Computed values

Within r2SCAN+rVV10, CsNiPS$_4$ in I4/mcm is found to have a nearest neighbours (P–S) of 2.05 Å, a nearest neighbours (Ni–S) of 2.20 Å and a nearest neighbours (Cs–S) of 3.59 Å.

CaY2Sn2 in P4/mbm was studied in r2SCAN meta-GGA, where its states at Fermi level with spin-orbit coupling equals 0.39 per eV per atom.

Ba$_4$Ir$_3$O$_{10}$ in P2$_1$/c was studied in r2SCAN meta-GGA, where its states at the Fermi level per eV per atom of its element (Ba 5d) equals 0.037, its states at the Fermi level per eV per atom of its element (Ir 5d) equals 0.72 and its states at the Fermi level per eV per atom of its element (O 2p) equals 0.17.

ScZrMo$_4$ in F$\bar{4}$3m was studied in r2SCAN meta-GGA, where its permittivity at 633 nm (ε1) equals -3.6 and its permittivity at 633 nm (ε2) equals 39.

Within r2SCAN meta-GGA, Zr5MoRh4 in P4/mmm is found to have a nearest neighbours (Zr–Rh) of 2.80 Å and a nearest neighbours (Zr–Mo) of 2.85 Å.

AuBr$_2$ in P$\bar{1}$ was studied in r2SCAN+rVV10, where its electron effective mass equals 1.30 electron masses.

MgGa$_4$Al$_3$ in Pmma was studied in r2SCAN meta-GGA, where its formation energy equals 0.05 eV per atom.

Within r2SCAN meta-GGA, Zn$_2$Ga$_2$Sn in I4/mmm is found to have a colour CIELAB (L*) of 94, a colour CIELAB (a*) of 0.00, a colour CIELAB (b*) of 0.00 and a colour CIELAB (C*) of 0.00.

RbTl2TaBr8 in P2/m was studied in r2SCAN+rVV10 shifted to the HSE06 gap, where its refractive index at 589 nm (nearly perpendicular to the bc plane) equals 2.30, its refractive index at 589 nm (at 6° from c) equals 2.86 and its refractive index at 589 nm (along b) equals 3.10.

Within r2SCAN shifted to the HSE06 gap, Pb$_2$HfTiO$_6$ in I4mm is found to have an onset of direct absorption at 1 per μm of 4.04 eV, a theoretical onset above band gap of 0.61 eV, an onset of direct absorption at 10 per μm of 4.53 eV, a direct absorption at 589 nm of 0.00 per μm and an efficiency of an ideal solar cell 0.5 μm thick by direct absorption of 0.0 %.

Within r2SCAN meta-GGA, Ti$_2$Ru$_5$GaB$_2$ in P4/mbm is found to have an electrons per atom (filled shells, Ti 3d) of 2.7, a band centre from the Fermi level (filled shells, Ti 3d) of -2.02 eV, an electrons per atom (filled shells, Ru 4d) of 7.3, a band centre from the Fermi level (filled shells, Ru 4d) of -2.66 eV, an electrons per atom (filled shells, Ga 4s) of 1.0 and a band centre from the Fermi level (filled shells, Ga 4s) of -7.31 eV.

Within r2SCAN+rVV10 shifted to the HSE06 gap, C$_{11}$H$_{13}$Cl$_2$N$_3$O$_8$ in P2$_1$ is found to have a refractive index at long wavelengths of 1.70, an electronic permittivity of 2.90, a refractive index at 589 nm of 1.74, a birefringence at long wavelengths of 0.142, a birefringence at 589 nm of 0.157 and a Abbe number of 26.

Within r2SCAN meta-GGA, Sr$_3$Ca$_2$Mg in Cmmm is found to have a field gradient Vzz (Mg) of -0.39 ×10²¹ V/m², a field gradient's asymmetry (Mg) of 0.05, a quadrupole coupling size (Mg) of 1.88 MHz and a highest NQR line (Mg) of 0.564 MHz.

Sc$_2$IrGa$_3$ in Fmmm was studied in r2SCAN meta-GGA, where its mean Bader charge (Sc) equals 1.57 e, its mean Bader charge (Ir) equals -1.82 e and its mean Bader charge (Ga) equals -0.44 e.

Within r2SCAN shifted to the HSE06 gap, Na$_3$Sc$_3$RhO$_8$ in R$\bar{3}$m is found to have a refractive index at 589 nm (across c) of 1.92 and a refractive index at 589 nm (along c) of 1.89.

NpTeO$_6$ in R$\bar{3}$ was studied in r2SCAN meta-GGA, where its theoretical band gap equals 1.48 eV.

Ba$_2$CoIrGa$_6$ in R$\bar{3}$m was studied in r2SCAN meta-GGA, where its states at Fermi level with spin-orbit coupling equals 0.25 per eV per atom.

Ba$_2$Zn$_3$AlGe$_4$ in P$\bar{4}$m2 was studied in r2SCAN meta-GGA, where its shear modulus equals 41.0 GPa, its Young's modulus equals 100 GPa, its Poisson ratio equals 0.23, its density equals 6.00 g/cm³, its hydrostatic bulk modulus equals 60.9 GPa and its universal anisotropy index equals 0.46.

Within r2SCAN meta-GGA, SrRh4As12 in Im-3 is found to have a mean Bader charge (Sr) of 1.44 e, a mean Bader charge (Rh) of -0.18 e and a mean Bader charge (As) of -0.06 e.

SrPd$_6$Al$_{12}$ in R$\bar{3}$m was studied in r2SCAN meta-GGA, where its unscreened plasma energy of free electrons equals 2.17 eV, its least unscreened plasma energy over polarisations equals 2.05 eV, its lowest plasmon equals 16.34 eV, its sunlight absorbed by an opaque piece equals 39 %, its daylight through a 10 nm film equals 15 % and its width of hyperbolic range equals 0.00 eV.

CaYO$_2$Cl in C2/m was studied in r2SCAN meta-GGA, where its nearest neighbours (Y–O) equals 2.21 Å, its nearest neighbours (Ca–O) equals 2.22 Å and its nearest neighbours (Ca–Cl) equals 2.78 Å.

Within r2SCAN meta-GGA, Sr$_2$MgSn$_6$ in P$\bar{3}$m1 is found to have a resistivity times mean free path along worst axis of 34.8 ×10⁻¹⁶ Ω m².

Within r2SCAN meta-GGA, CaMg$_5$In$_6$ in Immm is found to have an elastic constant (C44) of 20.4 GPa, an elastic constant (C55) of 23.9 GPa and an elastic constant (C66) of 18.7 GPa.

Cs$_3$NaNp$_2$Te$_6$ in C2/m was studied in r2SCAN+rVV10 shifted to the HSE06 gap, where its refractive index at long wavelengths equals 2.49, its electronic permittivity equals 6.19, its refractive index at 589 nm equals 2.92, its birefringence at long wavelengths equals 0.186, its birefringence at 589 nm equals 0.562 and its onset of direct absorption at 1 per μm equals 1.72 eV.

SrHoCuS$_3$ in Cmcm was studied in r2SCAN meta-GGA, where its distance to the next valence band equals 0.00 eV.

Within r2SCAN meta-GGA, V$_6$Mo$_5$Ni in Immm is found to have a nearest neighbours (V–Mo) of 2.58 Å and a nearest neighbours (V–Ni) of 2.64 Å.

Zr12AlSn3 in P4/mmm was studied in r2SCAN meta-GGA, where its width of hyperbolic range equals 0.00 eV and its mean interband ε2 from 800 to 2500 nm equals 47.

Within r2SCAN meta-GGA, NbNi$_9$Cu$_2$ in P4/mmm is found to have a quadrupole coupling size (Cu) of 1.23 MHz and a highest NQR line (Cu) of 0.615 MHz.

Within r2SCAN meta-GGA, SrCa$_2$ in P$\bar{3}$m1 is found to have a reflectance (450 nm) of 64 %, a reflectance (550 nm) of 76 %, a reflectance (633 nm) of 77 % and a reflectance (650 nm) of 77 %.

Within r2SCAN meta-GGA, Pd$_2$Pt$_7$GaSb$_2$ in Cmmm is found to have a states at the Fermi level per eV per atom of its element (Pd 4d) of 0.47, a states at the Fermi level per eV per atom of its element (Pt 5d) of 0.80, a states at the Fermi level per eV per atom of its element (Ga 4s) of 0.13, a states at the Fermi level per eV per atom of its element (Ga 4p) of 0.084, a states at the Fermi level per eV per atom of its element (Sb 5s) of 0.045 and a states at the Fermi level per eV per atom of its element (Sb 5p) of 0.42.

Within r2SCAN meta-GGA, Sc3MgGa2 in P4/mmm is found to have a permittivity at 633 nm (ε1) of -5.8 and a permittivity at 633 nm (ε2) of 25.

Within r2SCAN meta-GGA, Ta$_4$W$_3$Mo$_4$ in C2/m is found to have a formation energy of -0.10 eV per atom.